Simulation summary

crystal & system & functional & remark & result \\
\hline
bare α-Al₂O₃ (0001) substrate & I atom (bonded to Al of the surface) of reacted SiI4 (split into I3Si (on Al and O) and I (on Al)), adsorbate coverage of 0.73 per nm² & r²SCAN ΔSCF on r²SCAN+rVV10 geometries & not checked against measurements; other products may be lower & I 3d5/2 binding energy shift relative to I bonded to Si in gas-phase SiI₄ -1.70 eV; initial-state term of ΔEB(I 3d5/2) relative to I attached to Si in SiI₄ gas -1.25 eV; I 3d5/2 BE shift due to final-state effects, referenced to I bound to Si in SiI₄ vapor -0.45 eV \\
OH-terminated α-cristobalite SiO₂(101) bearing 4.9 single Si–OH groups per square nanometer & I atom (bonded to Hf; one of 4 alike) of intact adsorbed HfI4, adsorbate coverage of 0.61 per nm² & r²SCAN ΔSCF on r²SCAN+rVV10 geometries & not checked against measurements & I 3d5/2 binding energy shift relative to I bonded to Hf in gas-phase HfI₄ -1.06 eV; initial-state term of ΔEB(I 3d5/2) relative to I attached to Hf in HfI₄ gas -0.45 eV; I 3d5/2 BE shift due to final-state effects, referenced to I bound to Hf in HfI₄ vapor -0.61 eV \\
Ir(111)-(2×2)-O (θ = 1/4, fcc sites) & I atom (bonded to 3 Ir of the surface) of reacted HfI4 (split into HfI3 (on Ir and O) and I (on Ir)), adsorbate coverage of 0.98 per nm² & r²SCAN ΔSCF on r²SCAN+rVV10 geometries & not checked against measurements; other products may be lower & I 3d5/2 core-level shift (CLS) from I bound to Hf in gas-phase HfI₄ after conversion to the vacuum scale by adding the adsorbate-free surface's work function -0.84 eV; I 3d5/2 XPS shift due to initial-state effects, relative to Hf-bound I in HfI₄ vapor, after adding the work function of the surface without adsorbate 2.10 eV; screening term in ΔEB(I 3d5/2) relative to Hf-bound I in HfI₄(g), with the adsorbate-free work function φ added to the Fermi-referenced EB -2.94 eV \\
clean (110)-oriented RuAl surface & I atom (bonded to Si; one of 2 alike) of intact adsorbed SiI4, adsorbate coverage of 1.00 per nm² & r²SCAN ΔSCF on r²SCAN+rVV10 geometries & not checked against measurements; at best metastable, as a reacted form is lower; a charge-transfer final state, so the main line may lie higher & I 3d5/2 core-level shift (CLS) from I bound to Si in gas-phase SiI₄ after conversion to the vacuum scale by adding the adsorbate-free surface's work function -2.73 eV; screening term in ΔEB(I 3d5/2) relative to Si-bound I in SiI₄(g), with the adsorbate-free work function φ added to the Fermi-referenced EB -2.07 eV \\
bare Si(100), with buckled dimers (p(2×2)) & I atom (bonded to Si, and to Si of the surface) of intact adsorbed SiI4, coverage 0.85 per nm² & HSE06 ΔSCF on r²SCAN+rVV10 geometries & not checked against measurements; at best metastable, as a reacted form is lower & I 3d5/2 binding energy shift relative to I bonded to Si in gas-phase SiI₄ -0.82 eV \\